Calculations on the reaction Ge-Se + HCl → Ge-Cl + H-Se of one molecule with one Ge-Se bond in amorphous GeSe (at one 2.41 Å bond picked for a low transition state, with the attacked Ge bonded to 1 Se and 3 Ge, and the leaving Se to 2 Ge at an angle of 113° to the bond, at the transition state) with r2SCAN+rVV10 (remark: a learned potential made the glass; the attacked bond doesn't fully break) yield an imaginary wavenumber with the rest of the glass held still of 193 cm-1, a distance from the attacked Ge to the leaving Se of 2.55 Å, a distance from the attacked Ge to the molecule's Cl of 2.69 Å, a distance from the molecule's Cl to the transferred H of 2.05 Å and a distance from the leaving Se to the transferred H of 1.53 Å.
With r2SCAN+rVV10, we obtain for the reaction Si-Si + H2S → Si-SH + H-Si of one molecule with one Si-Si bond in amorphous H12Si108 (a-Si:H, 10 at.% H) (at one 2.35 Å bond picked for a low transition state, with the attacked Si bonded to 4 Si, and the leaving Si to 4 Si at angles of 99°, 104° and 119° to the bond, at the transition state) (remark: a learned potential made the glass; the highest of 2 saddles) an imaginary wavenumber with the rest of the glass held still of 804 cm-1, a distance from the attacked Si to the leaving Si of 2.36 Å, a distance from the attacked Si to the molecule's S of 2.26 Å, a distance from the molecule's S to the transferred H of 1.88 Å and a distance from the leaving Si to the transferred H of 1.91 Å.
Calculations on the reaction Ti-O + NH3 → Ti-NH2 + H-O of one molecule with one Ti-O bond in a-SrTiO3 (at one 1.92 Å bond picked as typical, with the attacked Ti bonded to 5 O, and the leaving O to 3 Ti and 2 Sr at angles of 84°, 92°, 102° and 114° to the bond, at the transition state) with r2SCAN+rVV10 (remark: a learned potential made the glass; other bonds change too; the attacked bond doesn't fully break) yield an imaginary wavenumber with the rest of the glass held still of 536 cm-1, a distance from the attacked Ti to the leaving O of 2.11 Å, a distance from the attacked Ti to the molecule's N of 2.38 Å, a distance from the molecule's N to the transferred H of 1.36 Å and a distance from the leaving O to the transferred H of 1.13 Å.